Computed values

PBEsol on r²SCAN geometries predicts that the model's 20 Ta atoms bonded to six N in the electrode in a stack of TaN(001)/m-HfO₂(001)/TaN(001) MIM structure (remark: atoms' shifts narrowly missed their lab check; one small model of the interface; the stack has a lower, rebuilt form) has a mean initial-state Ta 4f binding-energy shift (relative to the mean line inside the electrode) of -0.05 eV, a lowest initial-state Ta 4f binding-energy shift (relative to the mean line inside the electrode) of -0.48 eV and a highest initial-state Ta 4f binding-energy shift (relative to the mean line inside the electrode) of 0.37 eV.

scalar-relativistic PBE0 predicts that the S–Ta pair (neutral atoms, isolated) (lowest electronic state found, classical scattering by the repulsive part of the potential, by centre-of-mass energy) (remark: not checked against measurements) has a momentum-transfer cross section (at 100 eV) of 4.03 Å², a momentum-transfer cross section (at 300 eV) of 2.50 Å², a momentum-transfer cross section (at 1000 eV) of 1.32 Å² and a momentum-transfer cross section (at 3000 eV) of 0.677 Å².

HSE06 on r²SCAN+rVV10 geometries predicts that Sc_Al–V_N pair at the 180° (213̄0) DW in wurtzite-phase AlN (an IDB* with a kink every 2½ cells, whose step moves those kinks, charge +1, defect at (0.333, 0.667, 0) and (0.667, 0.333, 0) of the non-polar parent's cell, one defect per 82 Å² of wall) (remark: not checked against measurements) has a barrier for the same area of wall without the defect of 1.011 eV.

DFT (PBEsol) predicts that the band of the antisymmetric Si-Cl stretch of Cl bonded to Si (one mode per cell) at the reacting site after the step SiCl2(g) → SiCl2* (at the two atoms of one dimer (bare Si and bare Si)) on bare silicon (001) surface with a 2×1 reconstruction (2.4 nm² cell) (remark: not checked against measurements; the product may have lower forms; rough, from few k-points) has an infrared intensity (per cell, summed over both in-plane directions) of 110 km/mol.

rev-vdW-DF2 gives the elementary step MoOCl₄* → MoOCl₃* + Cl* on the Si termination of tetragonal MoSi₂(112) at 19.4 nm⁻² Mo precoverage (1.24 nm² cell) (remark: this method missed its lab check on clean surfaces' barriers; the saddle has no imaginary mode on a rigid slab; an earlier saddle may be higher; the clean surface's value is doubtful) an energy of the transition state less that on the clean surface, both relative to the gas of -4.98 eV.

r²SCAN + T-matrix and Boltzmann transport predicts that the point defect Zr(Zn) in wurtzite ZnO [P6₃mc] (charge +2, no free-carrier scattering, 1e20 defects/cm³, averaged over directions) (remark: this method missed its lab check on dopants that give free carriers; the defect's scattering is probably a little low; the change in the bonds probably reaches beyond the atoms calculated) has a reduction of the lattice thermal conductivity at 300 K of 39 % and an added thermal resistivity at 300 K of 13 m K/kW.

PBEsol ΔSCF on r²SCAN+rVV10 geometries predicts that a Cl atom (in AlCl; bonded to Al) of reacted AlCl (turned into AlClHO (with OH from the slab, on O and Si)) on hydroxylated α-cristobalite SiO₂(101) (single silanols, 4.9 OH/nm²) (coverage 0.61 per nm²) (remark: its lab check passed, but had no case like this; other products may be lower) has a core-level Cl 2p3/2 binding energy (from the vacuum level of the adsorbate-free surface, calibrated to one measured line) of 204.67 eV.

r²SCAN-D4//ωB97X-D3(BJ) gives the gas-phase dissociative ionization e⁻ + SiH2F2 → SiHF2⁺ + H + 2 e⁻ (remark: not checked against measurements) a thermochemical threshold energy at 0 K of 12.41 eV.

RPBE//rev-vdW-DF2 gives OH adsorbed on Mo(110) precovered with 1.7 (CH3)3CN per nm² (1.75 nm² cell) (remark: the same calculation in rev-vdW-DF2 missed its lab check on clean surfaces; the clean surface's cell may differ in width) a change in adsorption energy from the clean surface (positive if weaker) of 0.02 eV.

PBEsol ΔSCF on r²SCAN+rVV10 geometries predicts that a surface Hf atom (bonded to 6 O, and to O of the adsorbate; 3.8 Å below the adsorbate-free surface's top heavy atom) beside reacted MoO2Cl2 (split into ClMoO2 (on Hf and O) and Cl (on Hf)) on amorphous HfO₂ surface at a coverage of 6.7 F atoms per nm² (coverage 0.84 per nm²) (remark: its lab check passed, but had no case like this; one small patch, and a learned potential made the glass; the surface is metastable, as it has a lower form; its calibration, in a metal, may not carry over; other products may be lower; less sure for a transition metal in a compound) has a core-level Hf 4f7/2 binding energy (from the vacuum level of the adsorbate-free surface, calibrated to one measured line) of 21.76 eV.

ωB97M-V//PBE0-D3(BJ) gives the gas-phase reaction Zr(OMe)4(NHMe2) → Zr(OMe)4 + HNMe2 (remark: not checked against measurements) a bond dissociation enthalpy at 298 K of 70.1 kJ/mol, a Gibbs energy of reaction at 298 K and 1 bar of 27 kJ/mol, a Gibbs energy of reaction at 500 K and 1 bar of -4 kJ/mol and a Gibbs energy of reaction at 700 K and 1 bar of -34 kJ/mol.

ωB97M(2)//PBE0-D3(BJ) predicts that the gas-phase reaction MgCp2(NH3) → MgCp2 + NH3 (remark: not checked against measurements) has a bond dissociation enthalpy at 298 K of 34.0 kJ/mol.

LAK on r²SCAN geometries predicts that an In atom (neighbours O at 2.14, 2.18, 2.27, 2.28, 2.31 and 2.33 Å; nearest metal In at 3.15 Å; 4.12 Å from the defect) at an O vacancy (charge +1; the missing O was bonded to 4 In; nearest metals In at 2.0 Å, In at 2.0 Å, In at 2.3 Å, In at 3.6 Å and In at 3.7 Å) in amorphous mixed oxide of indium, gallium and zinc in the atomic proportions 5:1:3 (remark: not checked against measurements; a learned potential made the glass; it may ionize in a larger cell; the isotropic part lacks core polarization; this form is never the stable one in HSE06) has an isotropic ¹¹⁵In hyperfine coupling of 89.0 MHz, a principal ¹¹⁵In hyperfine value (smallest in size) of 88.0 MHz, a principal ¹¹⁵In hyperfine value (middle in size) of 89.0 MHz and a principal ¹¹⁵In hyperfine value (largest in size) of 90.0 MHz.

LAK on r²SCAN geometries predicts that Sn-doped 3C-SiC (F-43m) with 3.7% of the Si sites substituted (1.8×10²¹ cm⁻³) (periodic array of neutral dopants, at the undoped r2SCAN lattice, no spin-orbit coupling) (remark: not checked against measurements) has a dopant scattering potential for electrons (rms matrix element times cell volume, between states 0.96 Å⁻¹ apart and 0.89 eV from the band edge) of 6 eV Å³.

ωB97M-V//r²SCAN+rVV10 gives the reaction CH3* + H* → CH4(g) (recombinative desorption) at the two atoms of one dimer (Si-CH3 and Ge-H) on otherwise H-covered Si(001) with a (2×1) reconstruction (2.36 nm² cell) (remark: r2SCAN+rVV10 missed its lab check on barriers; a higher saddle may lie on the way; other bonds change too; the surface rearranged as it relaxed) an activation barrier of 2.86 eV and a reverse barrier (from the adsorbed products) of 1.31 eV.

HSE06 on r²SCAN geometries predicts that an In atom (bonded to 5 O at 2.06 to 2.19 Å) in amorphous In-Ga oxide (In:Ga = 3:1) (defect-free, quenched sample 2) (remark: such values missed their lab check, which had only other elements; a learned potential made the glass) has a quadrupole coupling C_Q of ¹¹⁵In of 206 MHz.

DFT (r2SCAN) gives a Si vacancy with added H near the interface of SiO2 on Si(001) (model 3) (3.4 Å into the Si from interface 1) (remark: one site in one model; a nearby site is lower; a lower state of another sort isn't counted; includes a wider rearrangement of the stack; not checked against measurements) a binding energy (positive if bound) relative to a free H atom (charge 0 before and after) of 2.77 eV, a binding energy (positive if bound) relative to a free H atom (Fermi level at the VBM of Si) of 2.83 eV and a binding energy (positive if bound) relative to a free H atom (Fermi level at mid-gap of Si) of 2.91 eV.

ωB97X-D3(BJ) gives the gas-phase ligand exchange Si(CH3)3(N(CH3)2) + SiH2Cl2 → SiCl(CH3)3 + SiH2ClN(CH3)2 a Si-N distance (reacting bond in the first reactant) of 1.74 Å, a Si-N Mayer bond order (reacting bond in the first reactant) of 1.07, a Hirshfeld charge on the Si in the first reactant of 0.41 e, a Si-Cl distance (reacting bond in the second reactant) of 2.04 Å, a Si-Cl Mayer bond order (reacting bond in the second reactant) of 1.18 and a Hirshfeld charge on the Si in the second reactant of 0.35 e.

r²SCAN+rVV10 gives GaN (wurtzite), Y content 8.33% of cation sites ((0001) film at +1% biaxial strain, one quasi-random Ga44Y4N48 cell, single domain) a clamped-ion piezoelectric constant e33 of -0.82 C/m², an internal-strain part of the piezoelectric constant e33 of 2.10 C/m² and a clamped-ion elastic constant C33 of 410 GPa.

HSE06 (relaxed in HSE06) + transition-state theory with r²SCAN prefactors predicts that interstitial H in amorphous In-Ga-Zn-O with an In:Ga:Zn atomic ratio of 3:1:1 (168-atom sample no. 5) (remark: a learned potential made the glass; the activation energy is too high, to judge by measurements) has a log10 of the defect's diffusivity in cm²/s (charge +1, at 100 °C) of -18.3, a log10 of the defect's diffusivity in cm²/s (charge +1, at 200 °C) of -14.5, a log10 of the defect's diffusivity in cm²/s (charge +1, at 300 °C) of -12.1 and a log10 of the defect's diffusivity in cm²/s (charge +1, at 400 °C) of -10.4.

DFT (r2SCAN) predicts that an O atom (bonded to 2 Ga and 1 Zn; 3.77 Å from the defect) at interstitial H (charge -1; as a hydroxyl; nearest metals Zn at 2.4 Å, Zn at 2.4 Å, Zn at 2.6 Å, Ga at 2.7 Å and Ga at 2.8 Å) in amorphous mixed oxide of indium, gallium and zinc in the atomic proportions 1:3:6 (remark: not checked against measurements; a learned potential made the glass; metals trap two of the electrons, and in HSE06 such forms are almost never as stable as charge +1; includes a lasting rearrangement of the glass; without the cell's charged background, about 0.2 eV higher per unit of positive charge; with the core hole its sign may differ) has an initial-state O 1s binding-energy shift (relative to its element's mean in the defect-free film) of 0.45 eV and an initial-state O 1s binding-energy shift (relative to the same atom without the defect) of 0.08 eV.

DFT (r2SCAN) predicts that wurtzite AlN doped with B (8.33% of all cation sites), with the dopants restricted to alternating c-planes (stress-free, Al44B4N48 cell, uniform polarization reversal through the layered hexagonal structure) (remark: the same calculation in r2SCAN+rVV10 missed its lab check; real films switch at far lower fields) has an intrinsic coercive field from the path's steepest slope (forward) of 33.7 MV/cm and an intrinsic coercive field from the path's steepest slope (backward) of 33.7 MV/cm.

DFT (r2SCAN) predicts that polar orthorhombic (Pca21) Hf₀.₅Zr₀.₅O₂ with Ga on 6.25% of the cation sites and compensating vacancies on 1.56% of the O sites (stress-free, one quasi-random Hf15Zr15Ga2O63 cell, single domain, axis 1 the long one and 3 along the polarization as counted from fluorite) (remark: not checked against measurements) has an elastic constant C11 of 314 GPa, an elastic constant C22 of 387 GPa, an elastic constant C33 of 395 GPa, an elastic constant C23 of 130 GPa, an elastic constant C13 of 95 GPa and an elastic constant C12 of 122 GPa.

DFT (r2SCAN) predicts that the point defect v(Zn) in ZnGaInO₄ [P2/m] (Ga and Zn ordered in rows, charge -2, atom: O with 2 Ga at 1.83 to 1.96 Å and 1 Zn at 1.91 Å, 2.1 Å from the defect) has a Bader charge of O (ground state) of -1.27 e and a change in the Bader charge of O (from the perfect crystal) of 0.03 e.